crystal & space group & system & theory & remark & result \\
\hline
SiC & F-43m & Mg on Si's site at the Si core of the 30° Shockley partial, Burgers vector 1/6⟨112⟩, line along ⟨110⟩, glide plane (111), core structure: glide set, with its core atoms paired along the line, one defect per 12.3 Å of line & DFT (r2SCAN) & - & shortest bond length of Mg at the dislocation core in the 0 charge state 2.00 Å; Loewdin partial charge of the magnesium atom at the dislocation core, for overall defect charge 0 1.56 e; lowest-energy site to core center distance (q = 0) 0.5 Å; Voronoi excess volume, before segregation, of its most favourable core site at charge 0 11.9 % \\
Si(100)-(2×1), with one H on each dimer atom & - & reaction Si-H* + AlMe3 → Si-Me* + AlHMe2 (ligand's swap with surface hydrogen), 1.18 nm² cell & transition-state theory on HSE06-D3(BJ)//r²SCAN+rVV10 & not checked against measurements & log_10 r for barrier crossing from the gas phase (r in s⁻¹ per unoccupied site, p = 1 Torr, T = 100 °C) -5.7; log_10 r for barrier crossing from the gas phase (r in s⁻¹ per unoccupied site, p = 1 Torr, T = 200 °C) -4.6; log_10 r for barrier crossing from the gas phase (r in s⁻¹ per unoccupied site, p = 1 Torr, T = 300 °C) -3.8; log_10 r for barrier crossing from the gas phase (r in s⁻¹ per unoccupied site, p = 1 Torr, T = 400 °C) -3.3; log10 of the first-order rate constant in s⁻¹ for barrier crossing from the adsorbed state at 100 °C -1.0; log10 of the first-order rate constant in s⁻¹ for barrier crossing from the adsorbed state at 200 °C 1.7 \\
fluorinated (110) face of rutile-phase SnO₂ carrying 9.3 fluorine atoms per square nanometer & - & reaction Sn* + 4 F* + pyridine(g) → Sn vacancy + SnF4(py)(g) (py = pyridine) at a top Sn atom (originally bonded to 5 O and 1 F), 1.29 nm² slab cell & r²SCAN+rVV10 & not checked against measurements; sensitive to the slab's thickness & overall reaction energy per atom removed 4.50 eV \\
rutile germania & - & vacancy-mediated S diffusion on the O sublattice, path: the lowest for long-range travel within one plane, charge +2 & DFT (r2SCAN) & a rival form or path lies close; not checked against measurements & activation energy for migration under hydrostatic strain, volume change -1.5% 2.243 eV; activation energy for migration under hydrostatic strain, volume change +1.5% 2.117 eV; diffusion barrier at -2% equibiaxial strain in the (001) plane 2.247 eV; diffusion barrier at +2% equibiaxial strain in the (001) plane 2.075 eV; migration energy at -1% strain under uniaxial stress along [100], most favorable orientation 2.191 eV; migration energy at +1% strain under uniaxial stress along [100], most favorable orientation 2.168 eV \\